First-principles data

According to WC, ordered Hf1.5Zr0.5N (P-3m1, #164) has a DOS near EF (about ±0.4 eV) of 0.678 states/eV per atom.

According to GGA-PBEsol, Si substituting for C in Ti3AlC (Cmcm) (1 in 6) has a DOS near EF (about ±0.4 eV) of 0.692 states/eV per atom.

At the r2SCAN+rVV10 level, NbCoAs (Pnma, #62) shows a DOS near EF (about ±0.4 eV) of 0.726 states/eV per atom.

According to HSE, v_Si× in Co3Al3Si (R-3m, #166) (28-atom supercell) has a DOS near EF (about ±0.4 eV) of 0.263 states/eV per atom, a spin polarization P close to the Fermi level of 20.74 %, a total spin magnetic moment of the cell of 5.184 μ_B and a maximum spin magnetic moment on a single atom of 0.666 μ_B.

According to HISS, v_Au× (6-fold site) in Au7AgGa2Sb2 (I4/mmm, #139) (24-atom supercell) has a DOS near EF (about ±0.4 eV) of 0.338 states/eV per atom.

At the r2SCAN+SOC level, C_Si× (site 3 of 4) in ZrMoSi4C6 (Pmm2, #25) (48-atom supercell) shows a DOS near EF (about ±0.4 eV) of 0.198 states/eV per atom.

According to GGA-PBEsol, Hf_Nb (12-fold site) in Nb5Se4 (I4/m, #87) (sublattice concentration 1/15) has a DOS near EF (about ±0.4 eV) of 0.546 states/eV per atom.

At the LAK level, Rh_La× in La2Rh3Al (R-3m, #166) (24-atom supercell) shows a DOS near EF (about ±0.4 eV) of 0.457 states/eV per atom.

At the HSE level, InSb-IV (Cmcm, #63) shows a DOS near EF (about ±0.4 eV) of 0.309 states/eV per atom.

At the HSE03 level, Sc3GaO (Pmmm) shows a DOS near EF (about ±0.4 eV) of 0.430 states/eV per atom.

According to r²SCAN, Ir_i× in IrAl5 (I4/mcm, #140) (48-atom supercell) has a DOS near EF (about ±0.4 eV) of 0.254 states/eV per atom.

At the vdW-DF-C09 level, a neutral Mg vacancy (site 1 of 3) in Mg5Rh6Bi (C2/m) (36-atom cell) shows a DOS near EF (about ±0.4 eV) of 0.504 states/eV per atom.

At the HSE level, a neutral Pt vacancy (site 3 of 3) in Ca2Pt4Ga3Al (P-4m2) (30-atom cell) shows a DOS near EF (about ±0.4 eV) of 0.362 states/eV per atom.

According to r²SCAN, W7Mo5 (Cmmm, #65) has a DOS near EF (about ±0.4 eV) of 0.513 states/eV per atom.

According to GGA-PBEsol, Sc_Ti in TiWCo4 (P-6m2, #187) (sublattice concentration 1/6) has a DOS near EF (about ±0.4 eV) of 1.425 states/eV per atom, a spin polarization P close to the Fermi level of -4.42 %, a total spin magnetic moment of the cell of 9.642 μ_B and a maximum spin magnetic moment on a single atom of 0.654 μ_B.

According to AM05+U, ScCu2O4 (C2/c, #15) (remark: doubtful: the cells may differ in a second way, such as a distortion that only some of them made, so their differences needn't come from the stated change) has a DOS near EF (about ±0.4 eV) of 0.254 states/eV per atom, a spin polarization P close to the Fermi level of 93.02 % and a maximum spin magnetic moment on a single atom of 0.345 μ_B.

According to r²SCAN, a vanadium dopant on a Cr site in CrRhNi2 (P4/mmm, #123) (sublattice concentration 1/8) (remark: doubtful) has a DOS near EF (about ±0.4 eV) of 1.025 states/eV per atom, a spin polarization P close to the Fermi level of 70.11 %, a total spin magnetic moment of the cell of 9.615 μ_B and a maximum spin magnetic moment on a single atom of 2.792 μ_B.

At the vdW-DF3-opt2 level, InAu2SbBi2 (Cm, #8) shows a DOS near EF (about ±0.4 eV) of 0.401 states/eV per atom.

At the HSE level, a neutral Pt vacancy (site 5 of 5) in NbMnPt14 (P4/mmm) (32-atom cell) shows a DOS near EF (about ±0.4 eV) of 0.688 states/eV per atom, a spin polarization P close to the Fermi level of -1.67 % and a maximum spin magnetic moment on a single atom of 4.393 μ_B.

At the optB88-vdW level, VNi7 (P-6m2) shows a DOS near EF (about ±0.4 eV) of 1.586 states/eV per atom.

According to HSE, F substituting for O (next to 1 Nb) in NbMoO5 (P4/nmm) (1 in 20) (remark: doubtful: the cell isn't fully relaxed) has a DOS near EF (about ±0.4 eV) of 0.284 states/eV per atom.

At the r²SCAN level, a neutral La-on-Ga antisite in La5Ga2Sn (I4/mcm) (32-atom cell) shows a DOS near EF (about ±0.4 eV) of 0.941 states/eV per atom.

At the optB86b-vdW level, D019 MoCo3 (P63/mmc, #194) shows a DOS near EF (about ±0.4 eV) of 0.912 states/eV per atom, a spin polarization P close to the Fermi level of -1.76 % and a maximum spin magnetic moment on a single atom of 0.328 μ_B.

According to r2SCAN-L, Mg3Au12In (P4/mmm, #123) has a DOS near EF (about ±0.4 eV) of 0.316 states/eV per atom.